First-principles data

r2SCAN gives LaMg6In2 (space group P4/mmm) a density of states at the Fermi level of 0.36 per eV per atom.

r2SCAN predicts that the titanium tantalum boride Ti3Ta2B6 (space group Cmmm, orthorhombic) has a density of states at the Fermi level of 0.30 per eV per atom.

r2SCAN+rVV10 predicts that the palladium chromium tantalum selenide PdCr2Ta4Se12 (space group C2/m, monoclinic) has a (ρλ)_max (worst transport axis) of 295 ×10⁻¹⁶ Ω m² and a spin polarization of the current of -36 %.

r2SCAN gives intermetallic Pd5Pt4Ga4 (space group I4/m, tetragonal) a minimum Pt–Ga interatomic distance of 2.53 Å and a minimum Pd–Ga interatomic distance of 2.54 Å.

HSE06 gives the strontium bismuth scandium oxide Sr2BiScO6 (space group Fm-3m, cubic) a calculated band gap of 3.85 eV.

r2SCAN gives intermetallic La9ScSn2 (space group P4/mmm, tetragonal) (remark: metallic, and in good metals electrons carry most of the heat) a Pugh ratio (K/G) of 1.67, a longitudinal sound velocity vL of 3.14 km s⁻¹, a speed of sound (transverse waves) of 1.81 km s⁻¹, an average sound velocity of 2.01 km s⁻¹, a Debye temperature of 186 K and an amorphous limit of the lattice thermal conductivity of 0.37 W/mK.

r2SCAN gives intermetallic ScTi3 (space group P6_3/mmc, hexagonal) an elastic stiffness constant C11 of 154 GPa, an elastic stiffness constant C12 of 70.9 GPa, an elastic stiffness constant C13 of 51.2 GPa, an elastic stiffness constant C33 of 141 GPa and an elastic stiffness constant C44 of 45.6 GPa.

r2SCAN predicts that CaInGa (space group P-6m2) has a plasma frequency of 1.76 eV, a square root of the mean-square Fermi velocity of 5.23 ×10⁵ m/s, a ρ0 × λ of 87.7 ×10⁻¹⁶ Ω m², a lowest plasma frequency ωp of 1.19 eV, a maximum plasma frequency of 1.98 eV and a ρ0λ along the best axis of 70.1 ×10⁻¹⁶ Ω m².

r2SCAN gives the lithium zirconium sulfide Li5Zr3S8 (space group R-3m, rhombohedral) a density of states at the Fermi level of 0.28 per eV per atom.

r2SCAN predicts that LaFe4B (space group P6/mmm) has a plasma frequency of 2.94 eV, a square root of the mean-square Fermi velocity of 2.82 ×10⁵ m/s, a ρ0 × λ of 19.0 ×10⁻¹⁶ Ω m², a lowest plasma frequency ωp of 2.55 eV, a maximum plasma frequency of 3.60 eV and a ρ0λ along the best axis of 17.0 ×10⁻¹⁶ Ω m².

r2SCAN+U gives NiCO3 (nickel carbonate) (space group Pna2_1, orthorhombic) an electron DOS mass mde of 13 m0, a Nc at 300 K of 1.2e+21 cm^-3, a separation between the lowest conduction band and the next one of the same spin of 0.00 eV, an effective mass of holes of 8.8 m0, a hole density-of-states effective mass of 9.4 m0 and an effective DOS Nv (T = 300 K) of 7.2e+20 cm^-3.

r2SCAN predicts that ScGeSe (space group P4/nmm) has a Sc-site Vzz of 0.88 ×10²¹ V/m², a Sc quadrupolar asymmetry parameter ηQ of 0.00, a magnitude of e²qQ/h at the Sc site of 4.67 MHz, a highest Sc NQR frequency of 1.00 MHz, a Ge-site Vzz of -11.7 ×10²¹ V/m² and a Ge quadrupolar asymmetry parameter ηQ of 0.00.

r2SCAN+rVV10 gives C21H16ClNO (space group P-1, triclinic) a number of electrons in occupied 2p states per C atom of 2.8, a normalized first moment of the occupied C 2p projected density of states about the VBM of -4.90 eV, a number of electrons in occupied 1s states per H atom of 0.7, a normalized first moment of the occupied H 1s projected density of states about the VBM of -6.00 eV, a number of electrons in occupied 2p states per O atom of 4.6 and a normalized first moment of the occupied O 2p projected density of states about the VBM of -3.22 eV.

r2SCAN gives K2MgB4N4H20 (space group I4_1/a, tetragonal) a ⟨q_Bader⟩(K) of 0.87 e, a ⟨q_Bader⟩(Mg) of 1.72 e, a ⟨q_Bader⟩(B) of 1.94 e, a ⟨q_Bader⟩(N) of -1.54 e and a ⟨q_Bader⟩(H) of -0.25 e.

r2SCAN predicts that Nb2Mn21B6 (space group Fm-3m) has a plasma frequency of 1.15 eV, a square root of the mean-square Fermi velocity of 0.95 ×10⁵ m/s, a ρ0 × λ of 39.4 ×10⁻¹⁶ Ω m² and a spin polarization of the current of -12 %.

r2SCAN predicts that BaMnPF (space group P4/nmm, tetragonal) has a dE_g/dP of -31.2 meV/GPa, a calculated dE_g/d ln V of 1.79 eV, a calculated volume deformation potential of the minimum direct band gap of 1.61 eV, a logarithmic derivative of the magnetic moment with respect to volume of 0.37 and a bulk modulus of elasticity of 57.3 GPa.

r2SCAN predicts that the scandium iridium phosphide Sc2Ir5P2 (space group P4/mmm, tetragonal) has a density of states at the Fermi level with spin-orbit coupling of 0.36 per eV per atom and a cohesive energy including spin-orbit coupling of 6.15 eV per atom.

r2SCAN+rVV10 gives C4H16CoN11O3 (space group C2/c) a number of electrons in occupied 3d states per Co atom of 7.4, a normalized first moment of the occupied Co 3d projected density of states about the VBM of -1.39 eV, a number of electrons in occupied 2p states per C atom of 2.9, a normalized first moment of the occupied C 2p projected density of states about the VBM of -5.83 eV, a number of electrons in occupied 2p states per O atom of 4.5 and a normalized first moment of the occupied O 2p projected density of states about the VBM of -3.80 eV.

r2SCAN+rVV10 predicts that MnGaCr2Te6 (space group R3) (remark: metallic, and in good metals electrons carry most of the heat) has a Pugh ratio (K/G) of 2.49, a longitudinal sound velocity vL of 3.78 km s⁻¹, a speed of sound (transverse waves) of 1.93 km s⁻¹, an average sound velocity of 2.16 km s⁻¹, a Debye temperature of 217 K and an amorphous limit of the lattice thermal conductivity of 0.48 W/mK.

r2SCAN predicts that Sr2AlPaO6 (space group P21/c) has an electron DOS mass mde of 38 m0, a Nc at 300 K of 6e+21 cm^-3, a CB1–CB2 separation of 0.00 eV, an effective mass of holes of 10 m0, a hole density-of-states effective mass of 21 m0 and an effective DOS Nv (T = 300 K) of 2.4e+21 cm^-3.

r2SCAN+rVV10 predicts that BaZrSe3 (barium zirconium selenide) (space group C222_1, orthorhombic) has a number of electrons in occupied 5p states per Ba atom of 6.0, an occupied Ba 5p band center relative to the Fermi level of -13.56 eV, a number of electrons in occupied 4d states per Zr atom of 2.8, a number of electrons in occupied 4p states per Se atom of 4.8 and an occupied Se 4p band center relative to the Fermi level of -2.45 eV.

r2SCAN gives intermetallic La2CuAu3 (space group Fmmm, orthorhombic) a spectral reflectance R(λ) at 450 nm of 47 %, a spectral reflectance R(λ) at 550 nm of 45 %, a spectral reflectance R(λ) at 633 nm of 68 % and a spectral reflectance R(λ) at 650 nm of 71 %.

r2SCAN predicts that the strontium tin germanide Sr2SnGe2 (space group P4/mbm, tetragonal) has a bulk modulus B0 of 43 GPa.

r2SCAN+rVV10 predicts that C14H9BrOS (space group P2_1, monoclinic) has an energy above the ground-state hull of 211 meV per atom, a cohesion energy of 5.27 eV per atom and a mass per unit volume of 1.87 g cm⁻³.